Computed values

B3LYP-D4/C-PCM with no outer waters predicts that [Zn(C5H8NO2)(H2O)4]⁺(aq) (octahedral, singlet, ligand bound by 1 amine N and 1 carboxyl O; ligand, in any protonation state: L-prolinate) has a bond length from Zn to the ligand's carboxyl O of 2.058 Å, a bond length from Zn to the ligand's amine N of 2.108 Å, a shortest bond length from Zn to water of 2.153 Å and a longest bond length from Zn to water of 2.195 Å.

HSE gives an interstitial tungsten atom (W(i)) in diamond cubic silicon (Fd-3m, No. 227) (charge +1, spin 1/2, about C3v symmetry, nucleus: Si with 4 Si at 2.34 to 2.47 Å and 1 W at 2.44 Å, 2.44 Å from the atom with the most spin, mean of 3 alike) (remark: sensitive to the k-mesh) a net spin on the atom (in its Voronoi cell) of 0.026 electrons, a net s spin on the atom (in its PAW sphere) of -0.001 electrons, a net p spin on the atom (in its PAW sphere) of 0.002 electrons and a net d spin on the atom (in its PAW sphere) of 0.003 electrons.

HSE06 on r2SCAN geometries gives Na_Zn at the (111) intrinsic stacking fault in zinc selenide (F-43m, No. 216) (net charge -1 e) (remark: not checked against measurements) a segregation energy (on the site nearest the fault plane, negative if bound, from the side of the polar fault on which the guest's energy is lower) of -0.036 eV.

GGA-PBEsol gives perovskite SrTiO3 with 2 Nd substituting for Sr and 1 Sr vacancy per 4 formula units (most stable configuration found, fully relaxed, monoclinic Cm, pseudocubic a ≤ b ≤ c) (remark: not checked against measurements; omits the quantum motion that keeps real SrTiO3 non-polar; includes local shifts around the defects) a mean polar displacement of Ti along a of 0.000 Å, a mean polar displacement of Ti along b of 0.038 Å and a mean polar displacement of Ti along c of 0.038 Å.

scalar-relativistic r2SCAN gives the B–Ca pair (neutral atoms, isolated) (lowest state identified, negative values mean the calcium end is negative) a dipole moment (0.1 Å apart) of 1.93 D, a dipole moment (0.125 Å apart) of 1.69 D, a dipole moment (0.15 Å apart) of 1.43 D, a dipole moment (0.2 Å apart) of 1.05 D, a dipole moment (0.25 Å apart) of 0.86 D and a dipole moment (0.3 Å apart) of 0.67 D.

r2SCAN with HSE06 band edges gives N on O's site in α-TeO2 (P41212) (remark: such peaks were too low in GaN; this method missed its lab check on levels) an emission peak if radiative (electron capture at charge 0) of 1.83 eV.

r2SCAN ΔSCF gives a sulfur substitutional on arsenic (S(As)) in zinc-blende gallium arsenide (F-43m, No. 216) (charge +1, atom: Ga with 3 As at 2.44 Å and 1 S at 2.49 Å, 2.5 Å from the defect) (remark: such values missed their lab check, which had only other elements; one k-point can split like atoms by about 0.3 eV) a core-level Ga 2p binding-energy shift (relative to the perfect crystal) of 0.63 eV, an initial-state part of the Ga 2p shift (relative to the perfect crystal) of 0.55 eV and a final-state (screening) part of the Ga 2p shift (relative to the perfect crystal) of 0.08 eV.

PBE0-D3(BJ) gives the gas-phase reaction PbH2 → PbH + H a Pb-H distance to the leaving ligand in the reactant of 1.840 Å, a total Wiberg-Mayer bond order to the leaving ligand of 0.97, a relaxed force constant of the bond that breaks of 156 N/m, a Bader charge on the leaving ligand in the reactant of -0.37 e and an electronic dissociation energy to unrelaxed fragments of 251 kJ/mol.